Computed values

Formula	Space group	Functional	Remark	Highest zone-center phonon [cm-1]
Sc7InN8	P2/m	PET-OMat-S+D3(BJ) (machine-learned potential)	without LO-TO splitting	652